DFT results

NiBa2F6 (space group P-3m1), (10-10) face, 9.9 Å film | HSE12s | net magnetization: 0.22 μB per atom
chalcopyrite-type ZnGeP2, Ir substituting for Zn, 1 in 8 | DD-RSH-CAM (remark: doubtful) | total magnetization of the cell: 0.992 μB
In3Bi2SbTe9, freestanding sheet | HISS (remark: doubtful) | VBM depth below vacuum: 5.78 eV
ordered Sr0.2Ca0.8O (space group C2/m), S substituting for O (next to 4 Ca and 2 Sr), 1 in 15 | AM05 | theoretical largest energy gap near the Fermi level: 3.214 eV | theoretical energy gap between occupied and unoccupied states: 3.214 eV
LiReO3 (space group R3c), neutral Li-on-Re antisite, 40-atom cell, from the pure elements | DFT-r2SCAN | formation enthalpy: -2.28 eV
Al9NiPt5 (space group P3m1) | DFT-r2SCAN | density of states within about 0.4 eV of the Fermi energy: 0.191 states/eV per atom
InAsS4 (space group I-4), Cd substituting for In, 1 in 5 | DFT-r2SCAN | substitution energy E_sub: 1.62 eV
Y3Ru3Ga8 (space group C2/m), Sc substituting for Y (16-fold site), 1 in 6 | DFT-r2SCAN | density of states within about 0.4 eV of the Fermi energy: 0.491 states/eV per atom
Pd6PtRh (space group P4/mmm), Ag substituting for Pd (next to 8 Pd, 2 Pt and 2 Rh), 1 in 24 | DFT-PBEsol | density of states within about 0.4 eV of the Fermi energy: 1.602 states/eV per atom
Ta4Nb4CN3 (space group P3m1) | DFT-r2SCAN | density of states within about 0.4 eV of the Fermi energy: 0.402 states/eV per atom
CsAgPSe3 (space group P21/c), neutral Se vacancy (site 2 of 3), 24-atom cell, from the pure elements | DFT-PBEsol | formation enthalpy: 0.84 eV
GaCu2AuTe4 (space group I-42m), neutral Ga self-interstitial, 32-atom cell | DFT-HSE06 | density of states within about 0.4 eV of the Fermi energy: 0.378 states/eV per atom
Fe2Pd9Bi (space group P4/mmm), Cu substituting for Pd (site 2 of 4), 1 in 18 | SevenNet-l3i5 (machine-learned potential) | substitution energy E_sub: 0.14 eV
ZrIBr2 (space group Cmcm), Se substituting for Br, 1 in 16 | rVV10 | density of states within about 0.4 eV of the Fermi energy: 0.457 states/eV per atom
AgAuSr (space group P-6m2), (11-20) face, 11.8 Å film | DFT (LDA) | workfunction: 3.33 eV
SnSr2O4 (space group P4_2/ncm) | PBEsol+D3(BJ) (remark: doubtful: it includes the strain energy of another functional's geometry) | ΔEf: -2.63 eV per atom
ZnBeMgTe3 (space group P3m1), (11-20) face, 10.6 Å film | HISS+SOC | VBM depth below vacuum: 5.94 eV
ordered Ge0.5Sn0.5STe (space group C2/m) | rev-vdW-DF2 | density of states within about 0.4 eV of the Fermi energy: 0.432 states/eV per atom
CoMoV2 (space group Fm-3m), neutral Co monovacancy, 32-atom cell | r²SCAN+rVV10 | density of states within about 0.4 eV of the Fermi energy: 0.828 states/eV per atom | DOS spin polarization near EF: 32.24 % | total magnetization of the cell: 6.107 μB | largest atomic spin magnetic moment: 1.344 μB
Al2YbSi2 (space group P-3m1), (11-20) face, 12.4 Å film | DFT-HSE06 (remark: doubtful) | density of states within about 0.2 eV of the Fermi energy: 0.046 states/eV per atom
NiSr2H5 (space group I4mm), (1 0 0) face, 7.8 Å film | r²SCAN+rVV10 | density of states within about 0.2 eV of the Fermi energy: 0.308 states/eV per atom
YNiAl3 (space group Pnma), (001) surface, 5.3 Å film | PET-OMat-S (machine-learned potential) | surface energy: 1.52 J m⁻²
SrZrSe3 (space group Pnma), (010) surface, 3.9 Å film | N12 | electron affinity (EA): 4.19 eV
Ga6La3Si5Ge (space group R3) | PET-OMat-S (machine-learned potential) | polycrystalline transverse sound velocity: 2.617 km s⁻¹ | Debye temperature derived from elastic moduli: 307.5 K
huntite-type Al3TbB4O12 | DFT-HSE06 | theoretical energy gap between occupied and unoccupied states: 6.364 eV | largest atomic spin magnetic moment: 5.888 μB
AcCsSSe (space group R3m), (11-20) face, 4.5 Å film | DFT-HSE06 | electron affinity (EA): 1.94 eV
Ru2ScKO6 (space group Imm2), (1 0 0) face, 5.6 Å film | DFT-HSE06 (remark: doubtful: it includes the strain energy of another functional's geometry) | surface energy: 0.54 J m⁻²
delafossite CeKS2, Ba substituting for Ce, 1 in 7 | MS1 | total magnetization of the cell: 5 μB | largest atomic spin magnetic moment: 0.798 μB
Al3CuNb2 (space group P6_3/mmc) | DFT-PBEsol | density of states within about 0.4 eV of the Fermi energy: 0.370 states/eV per atom
SrReF6 (space group Fm-3m), (110) surface, 9.2 Å film | HISS | electron affinity (EA): 3.51 eV
Ca5Sr4Ba4 (space group I4/m), (1 0 0) face, 22.2 Å film | DFT-HSE06 (remark: doubtful: it includes the strain energy of another functional's geometry) | surface energy: 0.35 J m⁻²
HgNaCsF6 (space group P312), (11-20) face, 5.9 Å film | DFT-PBEsol | VBM depth below vacuum: 7.64 eV